compound, symmetry, method, remark, result
BaMn2PbGe, "Cmcm, orthorhombic", PBEsol, not the ground state, "Poisson's ratio (Voigt–Reuss–Hill average) 0.257; polycrystalline longitudinal sound velocity 3.249 km/s; speed of sound (shear waves, polycrystal) 1.857 km/s; Debye characteristic temperature from elastic data 214.4 K"
AuCuInGaTe2Se2, P1, PET-OMat-S (machine-learned potential), -, E_f -0.32 eV per atom
Cd6HfO8, Fm-3m, MACE-MPA-0 (machine-learned potential), -, bulk elastic modulus 111 GPa
MgZnS2, I-42d, PET-OMat-S (machine-learned potential), -, cell volume per atom 21.6 A^3/atom